First-principles data

Sb1 Sc2 Se1 (#160); DFT-PBEsol; formation energy: -1.2 eV per atom
As4 Ga4 Hg1 Se1 (#160); PET-MAD-S 1.6 (machine-learned potential); formation energy: -0.4 eV per atom